DFT results

Formula, Symmetry, Case, expt., Functional, Result
chalcopyrite LiInTe2, -, after r2SCAN+rVV10 structural relaxation, band gap = 1.46 eV (chalcopyrite), G₀W₀@r²SCAN, calculated VBM–CBM gap 2.8 eV
C15 ZrZn2, Fd-3m, -, -, SCAN, spin moment of zirconium 0.68 μ_B